Calculated properties

## PdCd in Pm-3m, in the unit cell of PdIn
HSE06 hybrid DFT results
remark: doubtful
⟨vF⟩: 8.738 10⁵ m/s

## ZnNiN in P4/mmm, on the lattice of MgNiN
DFT-LDA results
⟨vF⟩: 2.783 10⁵ m/s
highest spin moment of any atom: 0.000 μB